DFT results

1. gas-phase dissociative ionization e⁻ + GaMe(OH2) → Ga(OH2) + CH3⁺ + 2 e⁻: PBE0-D3(BJ)//ωB97X-D3(BJ) (remark: not checked against measurements) thermochemical threshold energy at 0 K 12.58 eV
2. dissociative electron capture by gaseous IrOF to give IrF + O⁻: PBE0-D3(BJ)//ωB97X-D3(BJ) (remark: not checked against measurements; includes a large, rough spin-orbit shift) thermochemical threshold energy at 0 K 4.26 eV
3. gas-phase dissociative ionization e⁻ + C5F12 → n-C3F7 + C2F5⁺ + 2 e⁻, parent molecule: perfluoropentane: PBE0-D3(BJ)//ωB97X-D3(BJ) thermochemical threshold energy at 0 K 12.64 eV
4. gas-phase dissociative ionization e⁻ + GaMe2Br → GaMe2⁺ + Br + 2 e⁻: r2SCAN-D4//ωB97X-D3(BJ) (remark: not checked against measurements) thermochemical threshold energy at 0 K 10.13 eV
5. gas-phase dissociative electron attachment e⁻ + SnMe(OH)2 → SnMe(OH) + OH⁻: r2SCAN-D4//ωB97X-D3(BJ) (remark: not checked against measurements) thermochemical threshold energy at 0 K 0.90 eV
6. the gas-phase dissociative ionization e⁻ + iPrCpH → C5H5⁺ (SMILES [C]1=CC=CC1) + iPr + 2 e⁻, parent molecule: 1-isopropylcyclopentadiene: CCSD(T)//ωB97X-D3(BJ) (remark: a ground state's spin is unsure) thermochemical threshold energy at 0 K 12.79 eV
7. gas-phase dissociative electron attachment e⁻ + GeMe3(OSiH3) → GeMe3 + SiH3O⁻: PBE0-D3(BJ)//ωB97X-D3(BJ) (remark: not checked against measurements) thermochemical threshold energy at 0 K 1.58 eV
8. gas-phase dissociative ionization e⁻ + BMe(OtBu) → BMe⁺ + OtBu + 2 e⁻: r2SCAN-D4//ωB97X-D3(BJ) (remark: not checked against measurements) thermochemical threshold energy at 0 K 13.31 eV
9. gas-phase dissociative electron attachment e⁻ + PMe2(NHtBu) → PMe2⁻ + NHtBu: r2SCAN-D4//ωB97X-D3(BJ) (remark: not checked against measurements) thermochemical threshold energy at 0 K 2.47 eV
10. the gas-phase ion-pair formation e⁻ + MoMeCl5 → MoMeCl4⁺ (rearranged) + Cl⁻ + e⁻: B2GP-PLYP-D3(BJ)//ωB97X-D3(BJ) (remark: not checked against measurements) thermochemical threshold energy at 0 K 6.23 eV
11. gas-phase ion-pair formation e⁻ + ZnMe(OH) → Zn(OH)⁻ + CH3⁺ + e⁻: B2GP-PLYP-D3(BJ)//ωB97X-D3(BJ) (remark: not checked against measurements) thermochemical threshold energy at 0 K 11.43 eV
12. gas-phase ion-pair formation e⁻ + BuPO3H2 → CH3CHCH2CH2P(O)(OH)2⁺ (rearranged) + H⁻ + e⁻, parent molecule: butylphosphonic acid: r2SCAN-D4//ωB97X-D3(BJ) (remark: not checked against measurements) thermochemical threshold energy at 0 K 9.03 eV